Computed values

r2SCAN meta-GGA gives NaOCN in Pmn21 a V/N of 13.5 Å3/atom.

DFT (PBE) predicts that cubic Eu-Mg compound EuMg in Pm-3m has a V/N of 32.2 Å3/atom.